Relaxed structures from a DFT study of a Ge vacancy near the interface of SiO2 on Si0.75Ge0.25(110) strained to Si

They can include metastable forms and reference structures, such as a clean host or a free molecule. Learned potentials proposed many of the starting structures, and made any amorphous part.

A periodic cell (Ge47H12O146Si256, charge +1, net moment 1 μB), relaxed in HSE06:
461
Lattice="10.8886 11.5491 0 -10.8886 11.5491 0 -0.1192 0.8476 31.2664" pbc="T T T"
Si 1.517 4.096 0.557
Si -2.922 6.085 0.643
Si -9.385 11.875 0.645
Si 1.504 11.868 0.647
Si 1.507 15.645 0.553
Si 2.87 6.039 0.688
Si 1.474 7.901 0.67
Si -8.164 9.882 0.731
Si 2.736 9.88 0.735
Si -2.946 13.71 0.658
Si 7.937 13.722 0.658
Si -2.922 17.632 0.654
Si 2.857 17.591 0.683
Si 1.46 19.454 0.668
Si -2.822 9.938 0.813
Si 8.067 9.949 0.813
Si -7.979 13.755 0.796
Si 2.9 13.755 0.793
Si -4.182 8.037 0.854
Si 6.715 8.041 0.857
Si -4.257 11.771 0.87
Si 6.629 11.78 0.872
Si -4.192 15.685 0.861
Si 6.686 15.692 0.855
Si 0.007 0.315 2.524
Si -1.391 2.211 2.476
Si 0.023 4.128 2.465
Si -1.394 6.026 2.477
Si 0.009 11.845 2.526
Si -1.386 13.747 2.477
Si 0.013 15.673 2.463
Si -1.395 17.576 2.499
Ge 0.019 7.951 2.585
Si -1.349 9.923 2.624
Ge 0.008 19.507 2.586
Si -1.35 21.487 2.627
Si 4.036 6.048 2.724
Si -6.904 9.905 2.715
Si 3.997 9.906 2.719
Si 4.02 17.598 2.719
Ge -5.5 7.995 2.806
Ge 5.402 7.994 2.814
Si -5.543 11.794 2.798
Si 5.344 11.803 2.8
Si -6.83 13.732 2.806
Si 4.048 13.735 2.804
Ge -5.475 15.677 2.833
Ge 5.401 15.679 2.826
Si 1.29 4.167 4.498
Si -2.692 6.046 4.502
Si -2.73 13.732 4.473
Si 8.155 13.752 4.475
Si 1.282 15.712 4.486
Si -2.691 17.593 4.54
Si 2.68 6.049 4.614
Si 1.306 7.941 4.625
Ge -2.707 9.9 4.606
Ge 8.181 9.922 4.61
Si -9.647 11.827 4.557
Si -4.11 11.83 4.629
Si 1.246 11.809 4.558
Si 6.773 11.855 4.634
Si 2.661 17.599 4.609
Si 1.292 19.493 4.621
Si -4.072 7.943 4.683
Si 6.838 7.951 4.69
Ge -8.252 9.903 4.653
Ge 2.665 9.889 4.666
Ge 2.604 13.75 4.654
Ge -8.264 13.761 4.661
Si -4.017 15.675 4.681
Si 6.85 15.685 4.675
Si -0.04 0.252 6.514
Ge -1.427 2.174 6.484
Ge -0.022 4.155 6.496
Si 4.095 6.046 6.52
Si -1.395 6.09 6.467
Si -0.039 11.783 6.513
Ge -1.425 13.708 6.481
Ge -0.018 15.687 6.492
Si -1.362 17.635 6.524
Si 4.063 17.593 6.512
Si 5.479 7.948 6.6
Si -5.467 7.97 6.579
Si -0.027 7.977 6.554
Si -6.829 9.887 6.582
Si -1.38 9.882 6.582
Si 4.113 9.891 6.596
Si -5.442 11.792 6.568
Si 5.442 11.827 6.577
Ge -6.792 13.762 6.613
Ge 4.039 13.78 6.615
Si -5.388 15.714 6.575
Si 5.456 15.7 6.565
Si -0.028 19.541 6.563
Si -1.38 21.448 6.584
Ge -2.771 6.062 8.421
Si 1.332 4.11 8.48
Ge 2.715 6.054 8.474
Si -4.151 8.001 8.526
Si 1.335 8.002 8.477
Si -8.181 9.862 8.522
Si -2.747 9.884 8.496
Si 2.741 9.874 8.507
Si 8.152 9.927 8.503
Ge -9.547 11.819 8.471
Si -4.111 11.789 8.489
Ge 1.341 11.818 8.472
Si 6.78 11.832 8.493
Si -2.765 13.696 8.466
Si 8.122 13.747 8.47
Si -8.19 13.773 8.533
Si -4.094 15.613 8.546
Si 1.255 15.704 8.518
Si 6.765 15.654 8.495
Ge -2.742 17.573 8.502
Ge 2.691 17.606 8.481
Si 1.286 19.53 8.509
Si 6.797 8.014 8.589
Si 2.647 13.8 8.562
Si -0.032 0.29 10.435
Si -1.404 2.199 10.389
Si -0.014 4.092 10.405
Ge -1.347 6.068 10.393
Si 4.075 6.088 10.427
Si 0.016 8.025 10.428
Si -1.384 9.9 10.409
Ge -5.493 11.803 10.442
Si -0.034 11.812 10.433
Ge 5.391 11.827 10.442
Si -1.414 13.726 10.388
Si -0.192 15.72 10.402
Si 4.063 17.639 10.426
Si -0.076 19.547 10.441
Si -1.377 21.472 10.413
Si -5.467 7.984 10.478
Si 5.42 7.991 10.483
Si -6.867 9.853 10.469
Si 4.03 9.871 10.472
Si -6.892 13.734 10.467
Si 3.99 13.765 10.463
Ge -5.497 15.659 10.463
Ge 5.406 15.68 10.456
Si 1.315 4.104 12.343
Ge 2.671 6.07 12.345
Si 1.338 11.809 12.349
Si -2.758 13.706 12.312
Si 8.13 13.752 12.313
Si 1.247 15.694 12.296
Ge -2.678 17.576 12.291
Ge 2.652 17.623 12.338
Ge -2.756 6.055 12.379
Si -4.152 7.988 12.431
Si 1.304 8.027 12.399
Si 6.797 7.991 12.38
Si -8.201 9.897 12.401
Ge -2.729 9.89 12.383
Si 2.705 9.904 12.412
Ge 8.164 9.929 12.379
Si -9.55 11.807 12.353
Si -4.126 11.814 12.399
Si 6.763 11.855 12.395
Si -8.218 13.738 12.39
Si 2.631 13.763 12.362
Si -4.07 15.625 12.361
Si 6.776 15.648 12.405
Si 1.273 19.566 12.374
Ge -1.369 2.223 14.242
Ge -1.366 13.757 14.24
Si -1.292 17.613 14.238
Si 0.01 4.159 14.288
Si -1.359 6.067 14.3
Ge 4.11 6.07 14.31
Si -0.026 7.979 14.346
Si -5.481 11.817 14.313
Ge 0.019 11.773 14.34
Si 5.401 11.844 14.303
Si -6.815 13.729 14.271
Si 4.027 13.74 14.271
Si -5.44 15.638 14.299
Si 5.413 15.625 14.313
Si 0.024 15.685 14.284
Ge 4.087 17.618 14.316
Si -0.013 19.551 14.34
Ge 0.016 23.337 14.34
Si -5.471 8.036 14.385
Si 5.46 8.019 14.363
Si -6.874 9.913 14.376
Si -1.405 9.859 14.37
Si 4.053 9.915 14.359
Si -1.406 21.422 14.369
Si 1.468 4.104 16.135
Si 1.473 15.646 16.138
Ge -2.81 17.609 16.107
Ge -2.817 6.059 16.185
Si 8.07 9.922 16.245
Si -4.137 11.819 16.238
Si 6.745 11.839 16.232
Si -8.093 13.73 16.231
Si 2.785 13.716 16.244
Si -4.131 15.637 16.231
Si 6.733 15.642 16.243
Si 2.741 6.039 16.252
Si -2.815 9.903 16.251
Si 1.372 11.842 16.316
Si -9.52 11.859 16.316
Ge -2.685 13.733 16.256
Ge 8.197 13.75 16.258
Si 2.73 17.588 16.258
Si -4.208 8.019 16.384
Ge 1.311 7.972 16.351
Si 6.701 8.022 16.369
Si -8.18 9.927 16.366
Si 2.729 9.913 16.352
Ge 1.305 19.523 16.359
Si -1.368 5.941 18.036
Si 0.197 15.741 18.046
Si -1.358 17.486 17.981
Si 0.198 4.202 18.051
Si -1.215 2.336 18.161
Si 4.05 5.981 18.19
Si -0.226 7.977 18.237
Si -1.477 9.974 18.157
Si -5.434 11.792 18.198
Si -0.02 11.808 18.239
Si 5.455 11.799 18.196
Si -6.76 13.73 18.179
Si 4.12 13.731 18.193
Si -1.21 13.873 18.16
Si -5.431 15.653 18.202
Si 5.45 15.656 18.215
Si 4.038 17.532 18.198
Si -0.245 19.531 18.227
Si -1.479 21.54 18.151
Si -0.023 23.375 18.238
Si -5.61 7.946 18.367
Si 5.294 7.941 18.362
Si -6.893 9.977 18.373
Si 4.008 9.975 18.364
O -2.327 17.043 19.24
O -2.277 5.501 19.341
H -7.686 13.74 19.349
H 3.189 13.721 19.359
O -2.236 14.301 19.376
O 8.65 14.306 19.378
O 1.049 4.345 19.468
O 3.126 5.954 19.545
O -2.351 10.123 19.547
O 8.543 10.141 19.546
O -4.451 11.728 19.514
O 6.439 11.735 19.512
O 1.039 15.895 19.467
O -10.031 11.599 19.606
O 0.864 11.588 19.606
O -4.494 15.627 19.561
O 6.402 15.65 19.563
O 3.109 17.512 19.55
O -7.768 10.29 19.744
O 3.129 10.281 19.734
O -4.804 7.68 19.796
O 6.097 7.683 19.794
Si -2.913 4.129 19.922
Si -2.916 15.68 19.892
Si 1.922 5.333 20.415
Si 1.908 16.885 20.417
Si 0.291 7.928 20.516
Si -3.459 10.867 20.451
Si 7.431 10.879 20.451
Si 0.27 19.475 20.508
Si -9.124 10.66 20.566
Si 1.779 10.657 20.565
O 1.038 6.559 20.978
O 1.087 9.26 20.973
O 1.014 18.106 20.975
O 1.067 20.81 20.958
H -1.025 7.954 21.178
H -1.046 19.504 21.168
Si -4.777 8.198 21.325
Si 6.124 8.202 21.323
O -4.233 9.719 21.283
O 6.663 9.724 21.279
O -2.585 15.746 21.442
O -2.619 4.136 21.482
O -2.807 11.901 21.503
O 8.074 11.914 21.506
O 2.494 4.511 21.665
O 2.486 16.065 21.668
O -8.949 11.462 21.944
O 1.962 11.469 21.936
O -6.252 8.231 22.002
O 4.65 8.231 22.002
O -3.896 7.227 22.294
O -3.879 18.784 22.291
O -7.819 13.649 22.571
O 3.077 13.658 22.575
O -5.948 15.513 22.554
O 4.938 15.527 22.567
Si -7.541 15.231 22.728
Si 3.344 15.241 22.733
Si -2.173 4.606 22.939
Si -2.161 16.168 22.92
O -1.708 6.164 23.008
Si -3.188 12.382 22.999
Si 7.693 12.39 23.004
O -4.269 13.571 22.994
O 6.603 13.571 23.009
O -1.693 17.723 23.023
Si 2.073 12.531 23.149
Si -8.825 12.528 23.151
O -0.942 15.259 23.43
O -0.941 3.717 23.453
Si -2.785 7.28 23.491
Si -2.777 18.835 23.497
O 0.691 1.688 23.632
Si -6.435 8.349 23.608
Si 4.462 8.349 23.608
O 0.696 13.237 23.626
Si -4.807 14.969 23.579
Si 6.073 14.972 23.594
O -2.467 8.872 23.659
O -2.458 20.426 23.669
O -3.537 4.392 23.805
O -3.878 11.164 23.767
O 7.01 11.163 23.767
O -1.858 12.814 23.776
O 9.022 12.823 23.782
O -3.532 15.946 23.771
O -7.665 9.304 23.977
O 3.234 9.306 23.974
Si -0.691 2.292 24.181
O 4.112 6.883 24.214
O -5.055 8.919 24.247
Si -0.687 13.84 24.169
O 4.106 18.432 24.216
O 2.941 4.05 24.26
O 5.842 8.916 24.251
O 2.929 15.607 24.264
Si -3.655 9.719 24.406
Si 7.239 9.723 24.412
O -8.216 11.787 24.458
O 2.678 11.787 24.456
H 0.404 9.195 24.842
O 0.81 10.06 24.836
H 0.394 20.747 24.843
O 0.802 21.612 24.84
Si -8.492 10.275 24.973
Si 2.404 10.275 24.971
O -5.538 14.831 25.026
O 5.334 14.83 25.036
O -3.043 6.857 25.053
O -3.048 18.409 25.057
Si -6.984 15.353 25.547
Si 3.89 15.357 25.552
Si 3.613 6.706 25.748
O -0.773 2.542 25.787
O -0.774 14.098 25.775
Si 3.608 18.259 25.751
O 2.011 6.963 25.866
O 2.007 18.52 25.869
O -3.287 9.945 25.96
O 7.604 9.956 25.965
O -0.588 7.156 26.145
O -0.591 18.704 26.145
O -1.816 4.889 26.346
O 4.012 5.239 26.294
Si -2.07 6.483 26.295
O -1.824 16.438 26.34
O 4.001 16.791 26.3
Si -2.072 18.032 26.296
O -7.999 10.032 26.502
O 2.897 10.031 26.5
H -4.219 12.271 26.489
H 6.652 12.276 26.481
O -7.612 14.243 26.519
O 3.258 14.248 26.522
O -6.512 7.848 26.585
O 4.378 7.844 26.587
Si 0.817 7.046 26.948
Si -1.416 3.45 26.962
Si -4.107 10.903 26.993
Si 6.778 10.913 26.993
Si -1.418 14.999 26.954
Si 0.812 18.599 26.95
O -5.559 10.271 27.201
O 5.333 10.266 27.207
Si -6.801 9.277 27.284
Si 4.091 9.273 27.286
O -2.75 7.044 27.646
O -2.74 14.362 27.65
O 8.147 14.363 27.653
O -2.742 18.589 27.654
O -9.485 12.866 27.82
O 1.396 12.865 27.825
O 0.895 5.784 27.923
O 1.018 8.323 27.9
O 0.895 17.337 27.925
O 1.006 19.877 27.903
Si -8.214 13.847 27.95
Si 2.665 13.848 27.956
O -0.387 3.603 28.205
O -0.389 15.154 28.195
O -3.381 10.896 28.435
O 7.505 10.923 28.435
O -0.998 12.037 28.58
O 9.894 12.052 28.58
O 2.196 3.647 28.712
O -1.187 9.441 28.741
O 2.189 15.195 28.721
O -1.197 21.005 28.738
Si 0.813 4.472 28.831
O -7.021 8.888 28.845
O 3.874 8.883 28.848
O -7.116 13.065 28.847
O 3.768 13.067 28.849
Si 0.807 16.023 28.83
O -3.489 4.966 28.954
Si -3.456 6.563 29.008
Si -10.322 12.137 28.987
Si 0.563 12.129 28.989
Si -3.409 14.916 29.018
Si 7.474 14.92 29.017
O -3.482 16.512 28.963
Si -3.445 18.109 29.018
O -4.964 7.147 29.099
Si 0.375 9.194 29.078
Si -1.941 10.825 29.106
Si 8.945 10.844 29.105
O -4.931 14.409 29.115
O 5.952 14.412 29.114
O -4.952 18.697 29.108
Si 0.364 20.752 29.078
O 1.134 10.622 29.156
O 1.128 22.177 29.157
Si -6.121 7.994 29.856
Si 4.776 7.992 29.86
Si -6.072 13.634 29.936
Si 4.812 13.638 29.937
O -2.573 6.998 30.309
O -2.56 14.472 30.339
O 8.323 14.481 30.339
O -2.563 18.541 30.322
O 0.573 4.854 30.385
O -10.2 12.889 30.418
O 0.681 12.876 30.423
O 0.558 16.402 30.383
O 0.503 8.521 30.539
O 0.484 20.079 30.54
O 3.789 6.99 30.668
O -2.046 10.915 30.71
O 8.842 10.932 30.709
O 3.778 18.544 30.664
O -5.368 12.471 30.808
O 5.517 12.478 30.812
O -5.376 8.999 30.875
O 5.516 8.999 30.883
H -7.327 10.748 30.869
H 3.573 10.75 30.873
O -6.887 14.608 30.936
O 3.995 14.612 30.936
H -5.298 16.574 31.022
H 5.588 16.58 31.009

A periodic cell (Ge47H12O146Si256), relaxed in HSE06:
461
Lattice="10.8886 11.5491 0 -10.8886 11.5491 0 -0.1192 0.8476 31.2664" pbc="T T T"
Si 1.509 15.618 0.546
Si 1.513 4.073 0.566
Si -2.923 6.061 0.649
Si 2.866 6.016 0.694
Si 1.47 7.878 0.678
Si 2.74 9.852 0.746
Si -9.396 11.847 0.658
Si 1.508 11.84 0.654
Si -2.95 13.677 0.658
Si 7.939 13.695 0.662
Si -2.921 17.599 0.654
Si 2.856 17.566 0.689
Si 1.454 19.425 0.689
Si -8.174 9.854 0.752
Si -2.824 9.913 0.818
Si 8.069 9.913 0.823
Si -7.989 13.726 0.8
Si 2.905 13.728 0.791
Si -4.184 8.013 0.861
Si 6.716 8.006 0.87
Si -4.268 11.74 0.87
Si 6.636 11.747 0.865
Si -4.197 15.652 0.857
Si 6.687 15.666 0.861
Si 0.011 15.628 2.441
Si -0.004 0.279 2.537
Si -1.394 2.182 2.487
Si 0.02 4.1 2.476
Si -1.397 5.999 2.485
Si 0.017 11.805 2.532
Si -1.391 13.699 2.477
Si -1.396 17.532 2.492
Ge 0.019 7.923 2.594
Si -1.353 9.892 2.631
Ge 0.002 19.465 2.611
Si -1.354 21.447 2.643
Si 4.037 6.017 2.727
Si -6.918 9.869 2.737
Si 4.008 9.868 2.728
Si 4.022 17.57 2.723
Ge -5.503 7.967 2.811
Ge 5.411 7.958 2.834
Si -5.557 11.758 2.799
Si 5.361 11.763 2.799
Si -6.843 13.697 2.809
Si 4.066 13.694 2.793
Ge -5.485 15.637 2.824
Ge 5.403 15.65 2.833
Si 1.304 15.656 4.44
Si 1.293 4.136 4.506
Si -2.696 6.018 4.512
Si -2.747 13.681 4.472
Si 8.154 13.721 4.488
Si -2.686 17.538 4.525
Si 2.689 6.017 4.623
Si 1.315 7.907 4.629
Ge -2.715 9.867 4.611
Ge 8.191 9.875 4.634
Si -9.66 11.79 4.571
Si -4.141 11.78 4.642
Si 1.268 11.757 4.562
Si 6.789 11.81 4.639
Ge 2.625 13.699 4.639
Si 2.656 17.56 4.608
Si -4.082 7.913 4.693
Si 6.851 7.898 4.709
Ge 2.699 9.838 4.69
Ge -8.275 9.856 4.672
Ge -8.277 13.719 4.668
Si -4.028 15.63 4.665
Si 6.847 15.656 4.687
Si 1.275 19.446 4.662
Ge 0.001 15.64 6.416
Si -0.043 0.214 6.538
Ge -1.424 2.143 6.497
Ge -0.019 4.126 6.507
Si 4.115 6.009 6.522
Si -1.393 6.062 6.474
Si -0.033 11.746 6.504
Ge -1.423 13.667 6.464
Si -1.382 17.554 6.498
Si 4.043 17.565 6.524
Si -5.487 7.936 6.587
Si -0.02 7.947 6.558
Si -6.901 9.816 6.633
Si -1.378 9.849 6.581
Si 4.171 9.813 6.621
Si -5.496 11.726 6.582
Si 5.465 11.774 6.583
Ge -6.804 13.725 6.611
Ge 4.064 13.726 6.599
Si -5.393 15.662 6.562
Si 5.448 15.671 6.575
Si -0.061 19.468 6.609
Si -1.376 21.403 6.619
Si 5.566 7.863 6.674
Ge -2.775 6.033 8.425
Si -2.802 13.641 8.428
Si 1.279 15.635 8.431
Si 1.343 4.091 8.488
Ge 2.736 6.032 8.481
Si -4.16 7.97 8.528
Si 1.35 7.976 8.476
Si -2.754 9.849 8.489
Si 2.767 9.84 8.507
Si 8.161 9.852 8.546
Si -4.133 11.737 8.474
Ge -9.55 11.797 8.502
Ge 1.36 11.777 8.454
Si 6.793 11.777 8.51
Si 8.12 13.709 8.481
Si -8.177 13.754 8.549
Si 2.667 13.756 8.527
Si -4.071 15.592 8.487
Si 6.763 15.623 8.501
Ge 2.652 17.582 8.488
Si -8.285 9.77 8.591
Si 6.962 7.826 8.653
Ge -2.425 17.323 8.662
Si 1.122 19.417 8.653
Si -0.333 15.82 10.132
Si -1.419 13.736 10.317
Si -1.404 2.187 10.402
Si -0.009 4.085 10.409
Ge -1.343 6.066 10.392
Si 4.112 6.09 10.426
Si 0.021 8.027 10.421
Si -1.381 9.906 10.395
Ge -5.505 11.798 10.435
Si -0.032 11.824 10.401
Ge 5.385 11.832 10.448
Ge -5.419 15.687 10.447
Si 4.04 17.64 10.426
Si -5.482 7.981 10.478
Si 5.493 7.972 10.493
Si -6.889 9.846 10.483
Si 4.07 9.844 10.463
Si -6.85 13.766 10.471
Si 3.975 13.768 10.45
Ge 5.391 15.684 10.455
Si -1.398 21.457 10.478
Si -0.032 23.369 10.466
Si -0.309 19.393 10.692
Si 1.11 15.782 12.161
Ge -2.398 17.894 12.151
Si 1.331 4.127 12.342
Ge 2.694 6.091 12.336
Si 1.339 11.829 12.318
Si -2.739 13.795 12.261
Si 2.55 13.84 12.304
Si 8.123 13.794 12.319
Si -3.892 15.832 12.275
Ge 2.611 17.642 12.33
Ge -2.759 6.089 12.373
Si -4.153 8.026 12.422
Si 1.316 8.044 12.388
Si 6.803 8.044 12.441
Si -8.211 9.918 12.42
Ge -2.729 9.936 12.368
Si 2.719 9.922 12.393
Ge 8.126 10.005 12.424
Si -9.533 11.843 12.369
Si -4.111 11.881 12.374
Si 6.74 11.918 12.411
Si -8.189 13.77 12.386
Si 6.766 15.686 12.401
Si 1.251 19.598 12.449
Ge -1.366 2.257 14.243
Si -6.748 13.81 14.237
Ge -1.36 13.803 14.202
Si 3.969 13.802 14.23
Si -5.336 15.726 14.211
Si -0.011 15.763 14.226
Si 0.017 4.189 14.282
Si -1.355 6.096 14.291
Ge 4.134 6.106 14.304
Si -0.023 8.009 14.331
Ge 0.018 11.81 14.314
Si -5.462 11.864 14.294
Si 5.357 11.907 14.297
Si 5.394 15.659 14.302
Ge 4.065 17.649 14.305
Si -1.332 17.696 14.282
Si -5.477 8.064 14.373
Si 5.454 8.074 14.385
Si -1.401 9.892 14.354
Si -6.861 9.956 14.374
Si 4.041 9.955 14.361
Si -0.004 19.592 14.427
Si -1.403 21.465 14.392
Ge 0.025 23.376 14.353
Si 1.479 4.139 16.128
Si 1.445 15.698 16.087
Ge -2.819 6.087 16.174
Si 2.751 6.071 16.238
Si -2.812 9.935 16.236
Si -4.121 11.861 16.223
Si 6.722 11.886 16.225
Si -8.049 13.787 16.199
Ge -2.674 13.779 16.227
Si 2.759 13.769 16.222
Si -4.123 15.684 16.206
Si 6.727 15.673 16.228
Ge -2.812 17.661 16.153
Ge 1.315 8.003 16.336
Si 2.716 9.957 16.346
Si 8.057 9.972 16.254
Si -9.486 11.914 16.311
Si 1.359 11.883 16.3
Ge 8.194 13.783 16.255
Si 2.723 17.625 16.261
Si -4.207 8.049 16.37
Si 6.691 8.068 16.39
Si -8.154 9.977 16.375
Ge 1.328 19.581 16.411
Si 0.203 4.227 18.041
Si -1.368 5.963 18.024
Si 0.192 15.787 18.016
Si -1.362 17.531 18.01
Si -1.475 10.001 18.144
Si -1.207 13.913 18.139
Si -1.208 2.361 18.153
Si 4.051 6.011 18.181
Si -0.226 8 18.219
Si -5.412 11.833 18.188
Si -0.027 11.845 18.226
Si 5.438 11.835 18.192
Si -6.744 13.769 18.165
Si 4.105 13.77 18.171
Si -5.421 15.691 18.176
Si 5.45 15.684 18.201
Si 4.043 17.561 18.193
Si -1.478 21.584 18.15
Si -0.001 23.408 18.23
Si -0.244 19.574 18.252
Si -5.603 7.976 18.358
Si 5.282 7.978 18.363
Si -6.867 10.02 18.373
Si 3.995 10.008 18.358
O -2.269 5.518 19.336
H -7.682 13.771 19.326
H 3.173 13.77 19.336
O -2.279 17.084 19.31
O -2.228 14.337 19.361
O 8.664 14.325 19.381
O 1.064 15.927 19.424
O 1.045 4.368 19.465
O 3.135 5.962 19.544
O -2.346 10.142 19.54
O 8.55 10.193 19.55
O -4.43 11.768 19.509
O 6.42 11.762 19.513
O -4.477 15.679 19.532
O 6.408 15.664 19.548
O -10.023 11.613 19.607
O 0.854 11.623 19.597
O 3.133 17.541 19.562
O -7.741 10.333 19.747
O 3.118 10.311 19.732
O -4.8 7.699 19.791
O 6.084 7.709 19.796
Si -2.909 4.146 19.912
Si -2.906 15.709 19.895
Si 1.924 5.353 20.408
Si -3.452 10.89 20.442
Si 7.421 10.91 20.448
Si 1.917 16.904 20.4
Si 0.286 7.946 20.498
Si 0.282 19.502 20.523
Si -9.105 10.681 20.563
Si 1.763 10.683 20.554
O 1.046 6.585 20.968
O 1.068 9.287 20.958
O 1.018 18.118 20.967
O 1.111 20.822 20.964
H -1.028 7.961 21.164
H -1.014 19.545 21.222
Si -4.771 8.219 21.316
Si 6.119 8.226 21.323
O -4.233 9.742 21.271
O 6.665 9.746 21.277
O -2.631 4.154 21.477
O -2.802 11.913 21.507
O 8.057 11.943 21.51
O -2.619 15.723 21.459
O 2.488 4.53 21.666
O 2.478 16.066 21.65
O -8.942 11.48 21.947
O 1.946 11.482 21.935
O -6.244 8.25 22.003
O 4.647 8.257 22.01
O -3.889 7.25 22.288
O -3.888 18.802 22.291
O -7.822 13.667 22.579
O 3.071 13.664 22.579
O -5.954 15.527 22.561
O 4.929 15.535 22.563
Si -7.549 15.25 22.73
Si 3.334 15.249 22.723
Si -2.182 4.616 22.934
Si -2.178 16.166 22.925
O -1.71 6.171 23.007
Si -3.194 12.389 23
Si 7.683 12.4 23.013
O -4.283 13.572 22.998
O 6.592 13.579 23.026
O -1.71 17.721 23.016
Si 2.065 12.537 23.149
Si -8.826 12.542 23.155
O -0.954 3.722 23.45
O -0.952 15.266 23.435
Si -2.782 7.292 23.488
Si -2.784 18.841 23.495
O 0.685 1.698 23.63
Si -6.429 8.36 23.608
Si 4.461 8.359 23.615
O 0.689 13.245 23.626
Si -4.818 14.971 23.585
Si 6.062 14.986 23.595
O -2.46 8.882 23.663
O -2.46 20.43 23.675
O -3.547 4.406 23.8
O -3.881 11.168 23.767
O 7.008 11.169 23.775
O -1.869 12.823 23.784
O 9.014 12.829 23.789
O -3.541 15.944 23.79
O -7.652 9.322 23.981
O 3.23 9.311 23.988
Si -0.697 2.299 24.179
O 4.112 6.889 24.216
Si -0.694 13.846 24.172
O 4.103 18.442 24.21
O 2.93 4.065 24.262
O -5.047 8.92 24.254
O 5.84 8.924 24.263
O 2.916 15.619 24.253
Si -3.65 9.726 24.409
Si 7.238 9.728 24.419
O -8.222 11.8 24.465
O 2.666 11.791 24.458
O 0.805 10.062 24.849
H 0.412 20.741 24.831
O 0.808 21.611 24.842
H 0.399 9.196 24.869
Si -8.487 10.285 24.977
Si 2.399 10.28 24.981
O -5.556 14.824 25.028
O 5.322 14.849 25.036
O -3.041 6.864 25.052
O -3.051 18.409 25.056
Si -6.998 15.354 25.549
Si 3.871 15.365 25.545
Si 3.609 6.706 25.748
Si 3.595 18.267 25.742
O -0.77 2.549 25.785
O -0.774 14.098 25.777
O 2.006 6.956 25.863
O 1.995 18.536 25.852
O -3.281 9.954 25.963
O 7.607 9.958 25.972
O -0.591 7.149 26.155
O -0.6 18.701 26.152
O -1.826 4.886 26.346
O 4.009 5.239 26.297
Si -2.076 6.481 26.297
O -1.83 16.433 26.343
O 3.976 16.798 26.296
Si -2.081 18.027 26.298
O -7.997 10.041 26.508
O 2.895 10.037 26.51
H -4.224 12.271 26.503
H 6.659 12.273 26.512
O -7.635 14.245 26.519
O 3.243 14.246 26.508
O -6.522 7.849 26.582
O 4.368 7.844 26.59
Si 0.809 18.59 26.946
Si -1.419 3.449 26.963
Si 0.817 7.034 26.952
Si -4.106 10.901 27
Si 6.78 10.904 27.009
Si -1.423 14.994 26.957
O -5.555 10.262 27.205
O 5.332 10.26 27.211
Si -6.803 9.276 27.289
Si 4.087 9.272 27.295
O -2.759 7.036 27.648
O -2.744 14.349 27.648
O 8.149 14.353 27.653
O -2.759 18.579 27.653
O 1.399 12.847 27.824
O -9.494 12.851 27.828
O 0.903 5.771 27.924
O 1.022 8.311 27.904
Si 2.668 13.831 27.946
O 0.909 17.309 27.893
O 1.011 19.851 27.919
Si -8.224 13.834 27.953
O -0.392 3.602 28.205
O -0.393 15.144 28.197
O -3.378 10.888 28.441
O 7.504 10.893 28.452
O -0.994 12.023 28.586
O 9.889 12.025 28.588
O 2.19 3.63 28.722
O -1.185 9.428 28.741
O 2.192 15.175 28.716
O -1.193 20.978 28.74
Si 0.811 4.463 28.838
O -7.019 8.88 28.848
O -7.119 13.049 28.837
O 3.78 13.05 28.826
Si 0.813 16.009 28.819
O 3.876 8.877 28.856
O -3.489 4.952 28.951
Si -3.462 6.549 29.011
Si -10.326 12.114 28.995
Si 0.568 12.113 28.993
Si -3.416 14.897 29.018
Si 7.477 14.906 29.02
O -3.489 16.493 28.955
Si -3.457 18.09 29.017
O -4.972 7.129 29.099
Si 0.377 9.179 29.083
Si -1.938 10.812 29.112
Si 8.947 10.814 29.117
O -4.938 14.389 29.114
O 5.958 14.393 29.113
O -4.964 18.677 29.108
Si 0.366 20.728 29.091
O 1.137 10.606 29.156
O 1.128 22.155 29.16
Si -6.125 7.978 29.859
Si 4.768 7.973 29.867
Si -6.078 13.61 29.934
Si 4.816 13.613 29.928
O -2.579 6.982 30.311
O -2.568 14.448 30.335
O 8.327 14.467 30.34
O -2.571 18.518 30.317
O 0.568 4.844 30.39
O -10.207 12.861 30.427
O 0.69 12.856 30.426
O 0.57 16.398 30.368
O 0.501 8.505 30.543
O 0.48 20.061 30.555
O 3.775 6.97 30.663
O -2.044 10.896 30.715
O 8.853 10.892 30.721
O 3.77 18.53 30.662
O -5.373 12.444 30.801
O 5.521 12.452 30.802
O -5.375 8.978 30.878
O 5.511 8.968 30.898
H -7.333 10.719 30.892
H 3.574 10.72 30.881
O -6.898 14.577 30.936
O 3.991 14.583 30.922
H -5.29 16.539 31.007
H 5.589 16.554 31.015
